C3 Hf4 K2 O6 Zr2 (No. 12), compare: mixture / RPBE against the same mixture relaxed again / energy in RPBE above the mixture of its competing phases: 36 meV per atom
GaAl3Sb4 (I-42m) / r²SCAN / density: 4.52 g/cm³ / energy above competing phases: 2 meV/atom / cohesive energy: 3.23 eV/atom
Cr15 K1 S24 (No. 3) / r²SCAN (remark: the magnetic order is undecided) / largest atomic moment: 2.78 μB / magnetisation: 0.52 T / size of the spin polarisation at Fermi level: 100 % / lead of parallel spins over the best other order: -1.7 meV per magnetic atom
CdZn3Sn4N8 (P-4) / r2SCAN+rVV10 / volume: 13.9 Å³/atom
Al10 Be1 C4 N12 Si5 (No. 156) / PBE0 / band gap by PBE0: 5.02 eV
Nb2 O6 Ta1 (No. 14) / r²SCAN / energy of formation: -2.81 eV/atom
Cr2C (Pnnm) / r²SCAN / energy of formation: 0.01 eV/atom
Ca3 O4 V1 (No. 166), Vac<sub>V</sub> (q = 0), V-rich regime / r2SCAN+U / defect formation energy: 1.79 eV
Cl1 Ga1 S1 (No. 156) / r2SCAN+rVV10 / calculated band gap: 3.10 eV
B4 C5 Ti7 (No. 166) / r²SCAN / volume: 9.5 Å³/atom
In1 N2 Zr2 (No. 129) / r²SCAN / density: 6.80 g/cm³ / cohesive energy: 6.12 eV/atom / states at Fermi level: 0.265 per eV per atom
KAgMo3O10 (Pnma) / r2SCAN+U / net moment: 0.00 μB/atom
Ba1 Ni2 P4 (No. 66), (013) surface plane, spin polarization neglected / r²SCAN / surface energy: 0.67 J/m2
Ir1 V4 (No. 87) / r²SCAN / shear modulus: 102 GPa / Young's modulus: 268 GPa
Al3 Sb3 Te2 Zn2 (No. 5) / DD-r2SCANH with spin-orbit coupling / calculated band gap: 2.02 eV
B1 Bi2 Hf2 Hg1 (No. 12) / GGA-PBEsol / calculated band gap: 0.00 eV